Simulation summary

TiMoS3Se (P3m1) | r2SCAN+rVV10 (remark: doubtful: it includes the strain energy of another functional's geometry) | ΔH$_{f}$: -1.1 eV per atom
SnPbCd2Zn4Te8 (Pm), -2.4% biaxial strain in the (010) plane | HSE06@PBE | theoretical minimum vertical band gap: 1.689 eV
ordered W$_{0.5}$Mo$_{0.5}$O$_{3}$ (P4/n) | SevenNet-l3i5 (machine-learned potential) | V/N: 14 Å³ per atom
O4 Sn1 Zr1 (Cmmm) | PBEsol (remark: without LO-TO splitting) | top zone-centre optical mode: 745 cm⁻¹
Ag2 Cu7 Ni1 Pt2 (Pmmm), -1.2% biaxial strain in the (001) plane | EAM (force field) | strain energy E$_{s}$: 1.231 meV/atom | mean in-plane stress (negative in compression): -1.366 GPa
Al2 Co3 Ir3 (P-6m2) | LDA (remark: doubtful) | V/N: 12 Å³ per atom
Cd1 Ga1 In1 Se4 (I-4), -4.5% biaxial strain in the (110) plane, other dimensions held | GLLB-SC | theoretical minimum vertical band gap: 2.004 eV
Al3 Pd5 (Pbam) | PBEsol | longest Pd–X distance (X = first-shell neighbor): 3.013 Å